DFT results

| compound | system | method | remark | result |
|---|---|---|---|---|
| Q³ α-cristobalite SiO2(101) surface (4.9 SiOH nm⁻²) | band of the Si-O stretch of O bonded to Si and Zr (one mode per cell) at the reacting site after the step O-SiMe3* + ZrCp(NMe2)3 → O-Zr(C5H5)(NMe2)2* + SiMe3(NMe2) (earlier: SiMe3(NMe2) binds at O-H and loses NMe2 as HNMe2), 1.6 nm² cell | r2SCAN+rVV10 | such values missed their lab check in r2SCAN+rVV10; the product may have lower forms | vibrational frequency in the harmonic approximation 1042 cm⁻¹; ν̃_harm with H replaced by ²H 1040 cm⁻¹ |
| β-Si3N4(0001) with 6.0 NH2 and 6.0 NH per nm² | band of the antisymmetric Si-N stretch of NH2 bonded to two Si (one mode per cell) at the reacting site before the step N-MoF5* + N2H4 → N-MoF4(NHNH2)* + HF (earlier: MoF6 binds at N-H and loses F as HF; one surface proton had also moved), 1.5 nm² cell | rev-vdW-DF2 | such values missed their lab check in r2SCAN+rVV10; less sure, as it couples to atoms that were held | vibrational frequency in the harmonic approximation 715 cm⁻¹ |